Calculated properties

compound; space group; theory; optical dielectric constant (real part, 633 nm); ε_2 at 633 nm
Ba2BiSe4; Pbam; r2SCAN+rVV10; 6.3; 1.1
Ge3La2MgZn4; P-4m2; r2SCAN; 7.2; 22
Mn3SiC; Cmcm; r2SCAN; 3.0; 19
Pt4Si3SnSr2; P-4m2; r2SCAN; -9.6; 15
Au3Ba2Mg; Fmmm; r2SCAN; -7.6; 12
Al5AuSc6; Cmmm; r2SCAN; -1.7; 24
B2 AlSc; Pm-3m; r2SCAN; -1.2; 32
Ni2ScZn2; C2/m; r2SCAN; -1.6; 19